Simulation summary

r2SCAN+rVV10 run on HfNbS₃Te (P3m1, no. 156), ε_[1-100] = -1.5%, uniaxial finished: density of electronic states g(E) within roughly 0.2 eV on either side of the Fermi level = 0.511 states/eV per atom, strain energy = 2.124 meV atom⁻¹, uniaxial tensile stress (negative in compression) = -1.821 GPa
vdW-DF run on Cu₆In₂BiSb (P-6m2, no. 187) finished: density of electronic states g(E) within roughly 0.2 eV on either side of the Fermi level = 0.410 states/eV per atom
SOGGA run on MgPt4Zn3 (I4/mmm), +2.4% biaxial strain in the (100) plane, other dimensions held finished: density of electronic states g(E) within roughly 0.2 eV on either side of the Fermi level = 0.239 states/eV per atom, strain energy = 18.92 meV atom⁻¹, half-trace of the in-plane stress tensor (compression negative) = 8.588 GPa
TASK run on IrCoIn2 (P4/mmm) finished: density of electronic states g(E) within roughly 0.2 eV on either side of the Fermi level = 0.349 states/eV per atom, mean Fermi speed = 5.441 10⁵ m/s, spin polarization near the Fermi level = -23.35 %, maximum spin magnetic moment on a single atom = 1.260 Bohr magnetons
mBEEF run on MgLa₂CrO₆ (R-3, no. 148) finished: density of electronic states g(E) within roughly 0.2 eV on either side of the Fermi level = 0.544 states/eV per atom, spin polarization near the Fermi level = 100 %, maximum spin magnetic moment on a single atom = 2.090 Bohr magnetons
rev-vdW-DF2 run on HfZrSnTe₆ (P3m1, no. 156), (11-20) plane strained biaxially by +1.6%, remaining dimensions unchanged finished: density of electronic states g(E) within roughly 0.2 eV on either side of the Fermi level = 0.332 states/eV per atom, strain energy = 2.794 meV atom⁻¹, half-trace of the in-plane stress tensor (compression negative) = 0.898 GPa
r2SCAN+SOC run on Y₃PdIn₅ (P-62m, no. 189), ε_[1-100] = +0.75%, uniaxial finished: density of electronic states g(E) within roughly 0.2 eV on either side of the Fermi level = 0.291 states/eV per atom, strain energy = 0.428 meV atom⁻¹, uniaxial tensile stress (negative in compression) = 0.750 GPa
PBEsol+D3(BJ) run on Cu₄AgAl₅ (P4/mmm, no. 123) finished: density of electronic states g(E) within roughly 0.2 eV on either side of the Fermi level = 0.324 states/eV per atom
BLYP run on Au₂AsSe (R-3m, no. 166) finished: density of electronic states g(E) within roughly 0.2 eV on either side of the Fermi level = 0.461 states/eV per atom, mean Fermi speed = 8.116 10⁵ m/s
OFR2 run on VZrCN (P4mm, no. 99), keeping the TiZrCN lattice finished: density of electronic states g(E) within roughly 0.2 eV on either side of the Fermi level = 0.546 states/eV per atom
r²SCAN run on RuFeCo₄ (Pmmm, no. 47) finished: density of electronic states g(E) within roughly 0.2 eV on either side of the Fermi level = 0.862 states/eV per atom, spin polarization near the Fermi level = -32.39 %, maximum spin magnetic moment on a single atom = 2.778 Bohr magnetons
HSE06 run on LaAg4Al3 (R-3m) finished: density of electronic states g(E) within roughly 0.2 eV on either side of the Fermi level = 0.299 states/eV per atom
rev-vdW-DF2 run on HfTiS₂Se₂ (P-3m1, no. 164), ε_biax = +1% in the (0001) plane finished: density of electronic states g(E) within roughly 0.2 eV on either side of the Fermi level = 0.274 states/eV per atom, strain energy = 1.534 meV atom⁻¹, half-trace of the in-plane stress tensor (compression negative) = 1.308 GPa
HSE06 run on Fe₂Co₂Pd₃ (R3m, no. 160) finished: density of electronic states g(E) within roughly 0.2 eV on either side of the Fermi level = 0.406 states/eV per atom, spin polarization near the Fermi level = -44.71 %, maximum spin magnetic moment on a single atom = 3.381 Bohr magnetons
r²SCAN run on hexagonal tantalum disilicide, ε_[11-20] = +1%, uniaxial finished: density of electronic states g(E) within roughly 0.2 eV on either side of the Fermi level = 0.324 states/eV per atom, strain energy = 1.573 meV atom⁻¹, uniaxial tensile stress (negative in compression) = 3.523 GPa
r2SCAN+rVV10 run on Pt₂VS₆ (C2/m, no. 12) finished: density of electronic states g(E) within roughly 0.2 eV on either side of the Fermi level = 0.471 states/eV per atom, spin polarization near the Fermi level = 86.34 %, maximum spin magnetic moment on a single atom = 1.282 Bohr magnetons
PBEsol run on Rb₂NbBr₂I₄ (C2/m, no. 12), +1.5% axial strain along [100] at fixed cross-section finished: density of electronic states g(E) within roughly 0.2 eV on either side of the Fermi level = 1.001 states/eV per atom
LAK run on Mo₂ReSSe₅ (Cm, no. 8) finished: density of electronic states g(E) within roughly 0.2 eV on either side of the Fermi level = 0.504 states/eV per atom
WC run on WMo₂ (P-1, no. 2), pressure: 10 GPa finished: density of electronic states g(E) within roughly 0.2 eV on either side of the Fermi level = 0.569 states/eV per atom
PBEsol run on Zr₆GaP₂ (P-62m, no. 189), (0001) plane strained biaxially by +3%, remaining dimensions unchanged finished: density of electronic states g(E) within roughly 0.2 eV on either side of the Fermi level = 0.378 states/eV per atom, strain energy = 32.60 meV atom⁻¹, half-trace of the in-plane stress tensor (compression negative) = 8.766 GPa
r2SCAN+rVV10 run on Ti₂Sn (P6₃/mmc, no. 194), ε_[11-20] = +1.5%, uniaxial finished: density of electronic states g(E) within roughly 0.2 eV on either side of the Fermi level = 0.476 states/eV per atom, strain energy = 2.308 meV atom⁻¹, uniaxial tensile stress (negative in compression) = 2.739 GPa
rMS-RPBEl run on Ti₆CuTeSe (P-6, no. 174) finished: density of electronic states g(E) within roughly 0.2 eV on either side of the Fermi level = 0.614 states/eV per atom
r²SCAN run on Ag₃Al₅ (Pmmm, no. 47), keeping the Ag₃Sn₅ lattice finished: density of electronic states g(E) within roughly 0.2 eV on either side of the Fermi level = 0.410 states/eV per atom
HISS run on Rh₂CoPtAl₄ (R-3m, no. 166), ε_biax = +2% in the (0001) plane finished: density of electronic states g(E) within roughly 0.2 eV on either side of the Fermi level = 0.142 states/eV per atom, spin polarization near the Fermi level = 27.68 %, maximum spin magnetic moment on a single atom = 1.709 Bohr magnetons
r²SCAN run on TaNbMo2 (Pmmm), -3% biaxial strain in the (010) plane finished: density of electronic states g(E) within roughly 0.2 eV on either side of the Fermi level = 0.650 states/eV per atom, mean Fermi speed = 7.086 10⁵ m/s, strain energy = 29.43 meV atom⁻¹, half-trace of the in-plane stress tensor (compression negative) = -9.666 GPa
HSE06 run on Ag₄Sn (R-3m, no. 166) finished: density of electronic states g(E) within roughly 0.2 eV on either side of the Fermi level = 0.273 states/eV per atom
BEEF-vdW run on UNi4Al (F-43m), +2% biaxial strain in the (001) plane (remark: doubtful: the average over energy may be far from the value at the Fermi level itself, and can even change the other way) finished: density of electronic states g(E) within roughly 0.2 eV on either side of the Fermi level = 1.712 states/eV per atom
LDA run on HfWS₄ (C2/m, no. 12), keeping the HfTiS₄ lattice finished: density of electronic states g(E) within roughly 0.2 eV on either side of the Fermi level = 0.556 states/eV per atom
r²SCAN run on MnFe2Co4Pt2 (P3m1) finished: density of electronic states g(E) within roughly 0.2 eV on either side of the Fermi level = 0.757 states/eV per atom, spin polarization near the Fermi level = -57.64 %, maximum spin magnetic moment on a single atom = 3.264 Bohr magnetons
LDA run on Ti2NiCd5 (I4/mmm) finished: density of electronic states g(E) within roughly 0.2 eV on either side of the Fermi level = 0.802 states/eV per atom
r²SCAN run on ThCu₂Sb₂ (P-3m1, no. 164), ε_biax = +0.75% in the (0001) plane finished: density of electronic states g(E) within roughly 0.2 eV on either side of the Fermi level = 0.085 states/eV per atom, strain energy = 1.349 meV atom⁻¹, half-trace of the in-plane stress tensor (compression negative) = 1.374 GPa
rSCAN run on LaZrPd₆ (P4/mmm, no. 123), ε_[100] = +0.75%, uniaxial finished: density of electronic states g(E) within roughly 0.2 eV on either side of the Fermi level = 0.180 states/eV per atom